When 4H-SiC (P63mc) with Bi on 2.08% of the C sites (1.0×10²¹ cm⁻³) (periodic array of neutral dopants, site beside 4 Si (hexagonal), at the undoped r2SCAN lattice, site symmetry 3m) is calculated with r2SCAN (remark: not checked against measurements; another form is close in energy, and other methods may prefer it), the Δ(EF − E_CBM) on switching on spin-orbit coupling for the pristine host in the rigid-band approximation (RBA) at the same n-type carrier density is 0.000 eV.

When Be-doped GaN (P63mc, 2.78% of Ga sites substituted, 1.2×10²¹ cm⁻³) (neutral dopants in a periodic supercell, undoped r2SCAN lattice parameters) is calculated with r2SCAN (remark: not checked against measurements), the SOC-induced change in E_VBM − EF (undoped host, rigid-band approximation, same hole concentration) is 0.002 eV.